Simulation summary

formula, space group, case, functional, result
tetragonal RuPt, "P4/mmm, tetragonal", +3.38% shear strain between [001] and [100], PBEsol, lowest zone-center optical phonon frequency (negative if imaginary) 154.0 1/cm
InAl2Sb3, Imm2, +1.5% shear strain between [010] and [100], PBEsol, lowest zone-center optical phonon frequency (negative if imaginary) 48.28 1/cm
orthorhombic Pb₃ZnSe₂Te₂, "Pmm2, orthorhombic", -, PBEsol, lowest zone-center optical phonon frequency (negative if imaginary) 26.10 1/cm
orthorhombic Ni₃Se, "Cmcm, orthorhombic", -, MACE-MPA-0 (machine-learned potential), lowest zone-center optical phonon frequency (negative if imaginary) -114.7 1/cm
monoclinic ordered Mg₀.₂₅Zn₀.₇₅Se, "Cm, monoclinic", -, PBEsol, lowest zone-center optical phonon frequency (negative if imaginary) 49.85 1/cm
orthorhombic Fe₂PtPd, "Pmmm, orthorhombic", -, EAM (force field), lowest zone-center optical phonon frequency (negative if imaginary) 81.75 1/cm
tetragonal ZnOsPd₆, "P4/mmm, tetragonal", -, MACE-MPA-0 (machine-learned potential), lowest zone-center optical phonon frequency (negative if imaginary) 89.12 1/cm
triclinic C₂₃H₂₅NO₄, "P1̄, triclinic", at 2 GPa, PET-MAD-S 1.6+D3(BJ) (machine-learned potential), lowest zone-center optical phonon frequency (negative if imaginary) 50.17 1/cm
tetragonal AlSb₂GaN₄, "I4̄, tetragonal", -, PET-OMat-S (machine-learned potential), lowest zone-center optical phonon frequency (negative if imaginary) -273.4 1/cm
RbPtO6I, P312, -, PBEsol, lowest zone-center optical phonon frequency (negative if imaginary) 68.27 1/cm; mean clamped-ion dielectric constant 4.165; long-wavelength index of refraction (isotropic average) 2.041; Δn (n_e − n_o) -0.627
trigonal ScCu₃P₂, "P3̄m1, trigonal", -, PET-OMat-S (machine-learned potential), lowest zone-center optical phonon frequency (negative if imaginary) 83.32 1/cm
hexagonal Pt₂Zn, "P6₃/mmc, hexagonal", -, PBEsol, lowest zone-center optical phonon frequency (negative if imaginary) -57.03 1/cm
orthorhombic MnFeGa, "Pnma, orthorhombic", -, r²SCAN, lowest zone-center optical phonon frequency (negative if imaginary) 81.47 1/cm
tetragonal Ba₆Bi₃N₂, "I4/mmm, tetragonal", -, MACE-MPA-0 (machine-learned potential), lowest zone-center optical phonon frequency (negative if imaginary) 22.47 1/cm
tetragonal Ni₃ZnAl₂, "P4/mmm, tetragonal", -, PET-OMat-S (machine-learned potential), lowest zone-center optical phonon frequency (negative if imaginary) 134.6 1/cm
monoclinic KrF₃, "P2₁/c, monoclinic", at 1 GPa, HSE06+D3(BJ), lowest zone-center optical phonon frequency (negative if imaginary) 32.78 1/cm